Computed values

With r2SCAN, we obtain for ZrTiIr6 [P4/mmm] a density of 18.01 g/cm3, a mean nearest-neighbor separation of 2.717 angstrom, a lattice constant a of 5.536 angstrom, a c-axis length of 3.888 angstrom and a mean distance d_avg of the 12 nearest atoms from the Ti site of 2.733 angstrom.